BaSrTiSnO6 (space group F-43m) by LDA (remark: doubtful: it includes the strain energy of another functional's geometry) → formation energy referenced to the Fm-3m phases of Ba2TiSnO6 and Sr2TiSnO6 5.532 meV atom⁻¹